DFT results

Formula & Space group & System & Theory & Remark & Average DOS within approximately ±0.4 eV of the Fermi level [states/eV per atom] \\
\hline
InGeGaTe3 & P3m1 & Si substituting for Ga, 1 in 4 & PBEsol & doubtful & 0.360 \\